First-principles data

F⁻ production by DEA to gas-phase GaF₂ with GaF as the neutral fragment | PBE0-D3(BJ)//ωB97X-D3(BJ) (remark: not checked against measurements) | thermochemical onset at 0 K: -0.34 eV